MEAM (force field) predicts that Co1 Mn1 Ni1 (P3m1) has a lowest zone-centre optic mode frequency (negative when imaginary) of 113.7 cm-1.
GGA-PBEsol predicts that Pt3S2Se4 (C2/m) has a lowest zone-centre optic mode frequency (negative when imaginary) of 63.17 cm-1.
EAM (force field) predicts that Al2 Co1 Ni2 Ti1 (P3m1) has a lowest zone-centre optic mode frequency (negative when imaginary) of 103.8 cm-1.
PET-OMat-S (machine-learned potential) gives C2 Mo1 Si1 (P6_3mc) a lowest zone-centre optic mode frequency (negative when imaginary) of 74.98 cm-1.